monoclinic Ni3Cr3C2N2 (No. 8) by BEEF-vdW (remark: doubtful: the cell and its end members may not have kept one structure) → alloy formation enthalpy from the Cmcm parent compounds Cr3CN and Ni3CN -45.11 meV atom⁻¹